Calculated properties

| compound | symmetry | system | method | remark | density of states within about 0.4 eV of the Fermi level [states/eV per atom] |
|---|---|---|---|---|---|
| orthorhombic Ag4In7Bi | Amm2 | Cd on the In site (site 2 of 5), 14.3% Cd doping | optB88-vdW | doubtful | 0.355 |
| orthorhombic TaWMo2Se8 | Pmm2 | - | rev-vdW-DF2 | doubtful | 0.278 |